First-principles data

With r2SCAN+rVV10 shifted to the HSE06 gap, we obtain for Mg3(PO4)2·8H2O in C2/c a threshold energy for direct absorption of 1 per micrometer of 7.82 eV, a theoretical optical absorption onset relative to E_g of 0.84 eV, a threshold energy for direct absorption of 10 per micrometer of 8.65 eV, a direct-transition absorption coefficient α(589 nm) of 0.00 per μm and an ideal solar cell efficiency for a 0.5 μm thick absorber with direct absorption only of 0.0 %.
With r²SCAN, we obtain for NbSn2 intermetallic in #180 an unscreened intraband plasma energy of 2.74 eV, a lowest principal unscreened plasma frequency of 2.55 eV, a lowest bulk plasmon energy of 16.35 eV, a solar absorptance at zero transmittance of 47 %, a T_lum (film thickness 10 nm) of 17 % and a width of the photon-energy range with hyperbolic dispersion of 0.00 eV.
Calculations on NbFeP2 in Pnma with r²SCAN yield a site-resolved magnetic moment (Nb) of -0.03 μB and a site-resolved magnetic moment (Fe) of 1.96 μB.
Calculations on C22H34O4 in #2 with r2SCAN+rVV10 shifted to the HSE06 gap yield a refractive index n at 45° from [010] (λ = 589 nm) of 1.61, a n(589 nm) at 32° from the a axis of 1.63 and a 589 nm refractive index for polarization 40° off the c-axis of 1.71.
Calculations on Eu2Zn(BO3)2 in C2/m with r²SCAN yield an average atomic basin volume of europium from Bader analysis of 17.1 Å^3, an average atomic basin volume of zinc from Bader analysis of 8.8 Å^3, an average atomic basin volume of boron from Bader analysis of 1.6 Å^3 and an average atomic basin volume of oxygen from Bader analysis of 13.2 Å^3.
With r²SCAN, we obtain for Zr3CN2 in #71 a C44 of 156 GPa, a C55 of 197 GPa and a C66 of 159 GPa.
With r²SCAN, we obtain for LaY2Mg3Rh2Pt in #38 a volume per atom of 21.4 Å3/atom.
With r²SCAN, we obtain for Rb2FeTe3O12 in #166 a total magnetic moment per atom of 0.00 μ_B/atom.
Calculations on SrCu2GaSi in Imm2 with r²SCAN yield a real relative permittivity (n² − k²) at 633 nm of 4.2 and an imaginary permittivity ε″ at 633 nm of 16.
Calculations on CaTeO4 in #14 with r²SCAN yield a C46 of -38.3 GPa.
Calculations on Zr6FeP2 (zirconium iron phosphide) in #189 with r²SCAN yield a partial DOS of Zr 4d states at E_F per eV and Zr atom of 0.74, a partial DOS of Fe 3d states at E_F per eV and Fe atom of 0.77 and a partial DOS of P 3p states at E_F per eV and P atom of 0.076.
Calculations on Ca2Mg intermetallic in #139 with r²SCAN yield a reflectance at 450 nm of 53 %, a reflectance at 550 nm of 67 %, a reflectance at 633 nm of 78 % and a reflectance at 650 nm of 79 %.
With r2SCAN+rVV10 shifted to the HSE06 gap, we obtain for PaBrCl4 in #58 a threshold energy for direct absorption of 1 per micrometer of 3.96 eV, a theoretical optical absorption onset relative to E_g of 0.05 eV, a threshold energy for direct absorption of 10 per micrometer of 4.05 eV, a direct-transition absorption coefficient α(589 nm) of 0.00 per μm and an ideal solar cell efficiency for a 0.5 μm thick absorber with direct absorption only of 0.0 %.
Calculations on Zr3InCN in #164 with r²SCAN yield a L* value of 78, an a* of 0.00, a color parameter b* of 3 and a chroma in the CIE L*a*b* colour space of 3.
Calculations on Cm2O2(CN2) in #164 with r²SCAN yield an EFG V_zz (C) of -4.10 ×10²¹ V/m², a η_Q(C) of 0.00, an EFG V_zz (O) of -0.52 ×10²¹ V/m², a η_Q(O) of 0.06, an O NQCC (absolute value) of 0.324 MHz and a max. NQR freq. (O) of 0.097 MHz.
With r²SCAN, we obtain for BaRhPt in Imma an imaginary dielectric function ε_2 (interband only) at 3 eV of 11 and an imaginary dielectric function ε_2 (interband only) at 5 eV of 7.1.
Calculations on TiMoGaC in P-6m2 with r²SCAN yield an imaginary dielectric function ε_2 (interband only) at 0.5 eV of 50, an imaginary dielectric function ε_2 (interband only) at 0.75 eV of 34, an imaginary dielectric function ε_2 (interband only) at 1 eV of 23, an imaginary dielectric function ε_2 (interband only) at 1.25 eV of 31, an imaginary dielectric function ε_2 (interband only) at 1.5 eV of 21 and an imaginary dielectric function ε_2 (interband only) at 2 eV of 18.
Calculations on Sc2ReSi2 (scandium rhenium silicide) in #127 with r²SCAN yield a volume per atom of 16.5 Å3/atom.
With r2SCAN+SOC, we obtain for RbZn2AsH2 in Cmcm a SOC-corrected r2SCAN band gap of 2.01 eV.
Calculations on Cu2U3Se7 in P63 with r²SCAN yield a volume per atom of 22.6 Å3/atom.
With r²SCAN, we obtain for Ni5Cu2SiB2 in P4/mbm a σ_abs/V for a small spherical nanoparticle in water at λ = 400–700 nm of 22 μm²/μm³ and a σ_abs/V for a small spherical nanoparticle in water at λ = 700–1350 nm of 4.4 μm²/μm³.
With r²SCAN, we obtain for Nb6InAl in Pm-3 a heat of formation of -0.14 eV per atom.
Calculations on C12H14ClN5O2S in #2 with r2SCAN+rVV10 yield an average atomic basin volume of carbon from Bader analysis of 9.0 Å^3, an average atomic basin volume of hydrogen from Bader analysis of 5.1 Å^3, an average atomic basin volume of oxygen from Bader analysis of 17.2 Å^3, an average atomic basin volume of nitrogen from Bader analysis of 14.1 Å^3, an average atomic basin volume of sulfur from Bader analysis of 33.3 Å^3 and an average atomic basin volume of chlorine from Bader analysis of 29.4 Å^3.
With HSE, we obtain for Sr2PtRuO6 (strontium platinum ruthenium oxide) in #12 a theoretical E_g (direct) of 1.40 eV.
Calculations on Y3ScSe4 in Cmmm with r²SCAN yield a C44 of 19.3 GPa, a C55 of 90.7 GPa and a C66 of 18.7 GPa.
With r²SCAN, we obtain for Pd3Cu12Au intermetallic in #123 a real relative permittivity (n² − k²) at 633 nm of -12 and an imaginary permittivity ε″ at 633 nm of 15.
With r²SCAN, we obtain for CaYPt4 intermetallic in #216 an EFG V_zz (Ca) of 0.00 ×10²¹ V/m² and an EFG V_zz (Y) of 0.00 ×10²¹ V/m².
Calculations on CaLaPtSi3 in Fmmm with r²SCAN yield a volume per atom of 21.4 Å3/atom.
With r²SCAN, we obtain for ScZr2Rh3 in P4/mmm a C11 of 171 GPa, a C12 of 154 GPa, a C13 of 152 GPa, a C33 of 186 GPa, a C44 of 47.5 GPa and a C66 of 46.6 GPa.
Calculations on Ca3Ag7Ge4 (calcium silver germanide) in #12 with r²SCAN yield a DOS at E_F of 0.33 per eV per atom.
With r2SCAN shifted to the HSE06 gap, we obtain for BaCa2MoN4 (barium calcium molybdenum nitride) in #31 a threshold energy for direct absorption of 1 per micrometer of 3.74 eV, a theoretical optical absorption onset relative to E_g of 0.21 eV, a threshold energy for direct absorption of 10 per micrometer of 3.91 eV, a direct-transition absorption coefficient α(589 nm) of 0.00 per μm and an ideal solar cell efficiency for a 0.5 μm thick absorber with direct absorption only of 0.5 %.
With r²SCAN, we obtain for Y4CoIr intermetallic in #15 a site-resolved magnetic moment (Co) of -1.13 μB and a site-resolved magnetic moment (Ir) of 0.05 μB.